First-principles data

Crystal & Space group & System & Theory & Remark & Result \\
\hline
Mg2Ge3ZnS6 & P2/m, no. 10 & - & BLYP & - & near-Fermi-level density of states (DOS, window half-width ≈ 0.4 eV) 0.052 states/eV per atom \\
WAs & Pnma, no. 62 & - & vdW-DF-cx & - & computed VBM–CBM gap 0.0 eV \\
Ni2In3 & P-3m1, no. 164 & under uniaxial strain of -0.75% in the [11-20] direction & WC & - & near-Fermi-level density of states (DOS, window half-width ≈ 0.2 eV) 0.338 states/eV per atom \\
cubic CaSiO3 perovskite & Pm-3m, no. 221 & under an applied pressure of 3 GPa & LDA & - & mh* (harmonic average over directions) 0.852 mₑ \\
AlPSSe3 & P1 & - & TASK & doubtful & mh* (harmonic average over directions) 1.011 mₑ \\
CaTiGe2O7 & C2, no. 5 & -1% equibiaxial strain in (001) & HSE & - & computed direct gap Eg,dir 5.077 eV; E(ε) − E(0) 1.695 meV/atom; mean in-plane stress σ∥ (positive = tensile) -2.046 GPa \\
BaSbAs & P21/m, no. 11 & - & MACE-MPA-0 (machine-learned potential) & - & E_form -0.8 eV per atom \\
Na2AuCuSe2 & C2/m, no. 12 & - & SG4 & - & E_form -0.5 eV per atom \\